Computed values

1. hydroxyl-terminated monoclinic HfO2(-111) with 2.3 terminal and 2.3 bridged OH per nm², band of the O-H stretch of hydrogen-bonded OH bonded to two Hf (one mode per cell) at the reacting site after the step O-H* + SiMe2(NMe2)2 → O-SiMe2(NMe2)* + HNMe2, 1.3 nm² per periodic cell: DFT (PBEsol) (remark: not checked against measurements; the product may have lower forms) IR intensity per cell with the field normal to the surface 29 km/mol
2. α-cristobalite SiO2(101) with 4.9 single silanols per nm², band of the umbrella of CH3 bonded to O (mixed with the antisymmetric deformation of CH3 bonded to O; 3 modes per cell) at the reacting site after the step O-H* + Si(nPr)(OMe)3 → O-Si(nPr)(OMe)2* + MeOH, 1.6 nm² cell: DFT (PBEsol) (remark: not checked against measurements; the product may have lower forms; rough, from few k-points) total in-plane IR intensity per cell (both components added) 4.8 km/mol
3. bare Si(001) slab with the (2×1) reconstruction, band of the antisymmetric deformation of GeH3 bonded to Ge (2 modes per cell) at the reacting site after the step GeH4(g) → GeH3* + H* (at neighbouring atoms of two dimers in one row (bare Ge and bare Ge)), 2.4 nm² per periodic cell: r2SCAN+rVV10 (remark: not checked against measurements; this method's intensities are noisy on Si and Ge, and weak ones by twofold or more; the product may have lower forms) IR intensity per cell with the field normal to the surface 0.1 km/mol
4. H/Si0.5Ge0.5(100)-(2×1) with two H per dimer (one on each atom), band of the antisymmetric deformation of CH3 bonded to N (11 modes per cell) at the reacting site after the step Si-H* + Hf(NMe2)4 → Si-Hf(NMe2)3* + HNMe2, 1.2 nm² per periodic cell: DFT (PBEsol) (remark: not checked against measurements; one random arrangement of the alloy; the product may have lower forms) IR intensity per cell with the field normal to the surface 24 km/mol